DFT results

* Pt2Sn3 (space group P63/mmc): revPBE density of states within about 0.2 eV of the Fermi level 0.323 states/eV per atom
* SiAl6 (space group C2/m): revPBE+D3(BJ) (remark: doubtful: the k-mesh, or the interpolation on it, may be too coarse) density of states within about 0.2 eV of the Fermi level 0.386 states/eV per atom
* rammelsbergite (NiAs2), +1.6% equibiaxial strain in (001): LDA (VWN) density of states within about 0.2 eV of the Fermi level 0.414 states/eV per atom
* GeSi3C3Sn (space group P3m1), external pressure of 6 GPa: GGA-PBE density of states within about 0.2 eV of the Fermi level 0.220 states/eV per atom
* Fe2Ni (space group I4/mmm), at 3 GPa: GGA-PBEsol density of states within about 0.2 eV of the Fermi level 0.798 states/eV per atom, mean Fermi velocity 3.543 10⁵ m/s, spin polarisation near the Fermi level -4.59 %, largest spin moment on one atom 2.337 μB
* TiSc3N4 (space group Pm-3m), +1.5% equibiaxial strain in (110): LDA density of states within about 0.2 eV of the Fermi level 0.173 states/eV per atom
* TaNbVN3 (space group P3m1), -1.5% uniaxial strain along [0001]: GGA-PBE density of states within about 0.2 eV of the Fermi level 0.144 states/eV per atom
* PdPtSi2 (space group Pmn21): GGA-PBE density of states within about 0.2 eV of the Fermi level 0.273 states/eV per atom
* HfZrN (space group Cmmm), +1% uniaxial strain along [010]: r²SCAN density of states within about 0.2 eV of the Fermi level 0.415 states/eV per atom, energy relative to the unstrained cell 1.497 meV/atom, uniaxial stress, positive in tension 2.956 GPa
* Nb2N (space group P-31m), at the lattice parameters of V2N: r²SCAN density of states within about 0.2 eV of the Fermi level 0.275 states/eV per atom
* cuprostibite (Cu2Sb), -0.75% equibiaxial strain in (001): WC density of states within about 0.2 eV of the Fermi level 0.320 states/eV per atom
* As2P5I3 (space group Cm), external pressure of 2 GPa: PBE+D3(BJ) (remark: doubtful) density of states within about 0.2 eV of the Fermi level 0.321 states/eV per atom